First-principles data

Crystal & Space group & Functional & Remark & Result \\
\hline
B8 Hf1 Ti3 & P6/mmm, hexagonal & DFT-PBEsol & - & volume 8.8 Å³ per atom \\
Al2 Ru1 Ti1 & F$\bar{4}$3m, cubic & DFT-PBEsol & without LO-TO splitting & top optical phonon 380 cm⁻¹ \\